Calculated properties

We ran LDA on r²SCAN+rVV10 geometries on a substrate-free ZrO2 film 6 cation layers thick, cut parallel to the (101) plane of the tetragonal P42/nmc crystal (bare slab with 1 Ba replacing surface-layer Zr and 1 oxygen vacancy per 45 Å² in-plane cell, indices in the 3.6 × 3.6 × 5.2 Å basis) (remark: not checked against measurements) and found that its energy of solution per Ba ion, rock-salt BaO taken up, monoclinic ZrO2 given off is -1.939 eV per Ba and its E_vac offset change vs. undoped film (dopant-side face − far face) is -1.22 eV.

When an unsupported 6-cation-layer HfO2 (001) slab cleaved from the monoclinic P21/c phase (2×1 surface cell, unpassivated surfaces, 1 Ba_Hf and 1 V_O per 53 Å² supercell, dopants in the central layers of the slab) is calculated with LDA on r²SCAN+rVV10 geometries (remark: not checked against measurements), the energy of solution per Ba ion, rock-salt BaO taken up, monoclinic HfO2 given off is 2.050 eV per Ba and the magnitude of the doping-induced change in the vacuum-level step is 0.11 eV.